DFT results

| Compound | Space group | Case | Functional | Remark | Result |
|---|---|---|---|---|---|
| Ti3Pt3GeSi2 | Imm2 | V substituting for Ti (site 1 of 2), 1 in 12 | DFT-PBEsol | - | total magnetization of the cell 0.927 Bohr magnetons; maximum site-projected spin moment 0.853 Bohr magnetons |
| H8CdCuO4Cl4 | P-1 | N substituting for O (2-fold site), 1 in 8 | DFT-PBEsol | - | total magnetization of the cell 1 Bohr magnetons; maximum site-projected spin moment 0.570 Bohr magnetons |
| Br3ClH2Sc2 | P3m1 | neutral scandium-site vacancy (VSc) (site 1 of 2), 32-site supercell | rVV10 | - | total magnetization of the cell 1 Bohr magnetons; maximum site-projected spin moment 0.355 Bohr magnetons |
| monazite-type lanthanum orthovanadate | - | substitutional indium impurity at the vanadium site (In_V), 25% In doping | DFT-HSE06 | doubtful: two programs disagree under PBEsol | total magnetization of the cell 2 Bohr magnetons; maximum site-projected spin moment 0.919 Bohr magnetons |
| aluminum oxide chloride (AlOCl) | - | neutral aluminum-site vacancy (VAl) in a sheet, 24-site supercell | DFT (LDA) | doubtful | total magnetization of the cell 2.987 Bohr magnetons |
| CaGa4O7 | C2/c | substitutional rhenium impurity at the gallium site (ReGa) (site 2 of 2), 1 out of 8 | DFT-r2SCAN | - | total magnetization of the cell 2 Bohr magnetons; maximum site-projected spin moment 0.995 Bohr magnetons |
| cubic antiperovskite Ca3GeO | Pm-3m | substitutional tantalum impurity at the calcium site (TaCa), 1 out of 24 | DFT-r2SCAN | - | total magnetization of the cell 3.061 Bohr magnetons; maximum site-projected spin moment 1.391 Bohr magnetons |
| CdHgSSe | Cm | Bi substituting for S (site 1 of 4), 1 in 8 | r²SCAN+D3(BJ)-ATM | doubtful | total magnetization of the cell 0.222 Bohr magnetons; maximum site-projected spin moment 0.060 Bohr magnetons |